hybrid DFT (HSE06) predicts that PdAcYSe2S (space group Cmcm, orthorhombic) has a calculated least direct gap of 1.42 eV.
DFT (r2SCAN) predicts that CuAg3F6 (space group P4/mnc, tetragonal) has a density of 6.20 g/cm³, an energy above competing phases of 15 meV/atom and a cohesive energy of 3.21 eV/atom.
hybrid DFT (HSE06) gives Al2Cs5F11 (space group P4mm, tetragonal) a calculated band gap of 6.43 eV.
r²SCAN+rVV10 gives CsAgF2 (space group I4/mcm) a bulk modulus of 31 GPa.